Computed values

When trigonal Ga4NP2As (space group P3m1, trigonal) (P3m1 order with 40% unlike pairs) is calculated with r2SCAN, the a is 3.737 Å, the lattice parameter c is 12.29 Å, the crystal density is 4.803 g/cc and the average nearest-neighbor distance ⟨dNN⟩ is 2.223 Å.
When monoclinic Ba2GeS3 (space group C2/c, monoclinic) is calculated with LDA, the heat of formation is -1.55 eV/atom.
We ran PBEsol on monoclinic lanthanum pyrosilicate (space group P21, monoclinic) and found that its heat of formation is -3.13 eV/atom.
We ran HSE06+D3 on C6H8B2Te4 (space group P-1) (at 0.5 GPa) and found that its volume per atom is 16.4 Å3/atom.
We ran r2SCAN on O3-NaCoO2 (space group R-3m) and found that its volume per atom is 9.3 Å3/atom.
When trigonal hafnium titanium molybdenum sulfide HfTi3MoS10 (space group P3m1, trigonal) (on the lattice of HfTi3MoSe10) is calculated with rev-vdW-DF2, the average nearest-neighbor distance ⟨dNN⟩ is 2.477 Å and the ⟨dNN⟩ (S site, 3-fold coordination) is 2.477 Å.
When tetragonal intermetallic Sr2AgAuBi2 (space group P-4m2, tetragonal) (+2% uniaxial strain along [100]) is calculated with HSE06, the volume per atom is 30.7 Å3/atom.
We ran PBEsol on rhombohedral thallium uranium fluoride TlUF6 (space group R-3, rhombohedral) and found that its heat of formation is -3.07 eV/atom.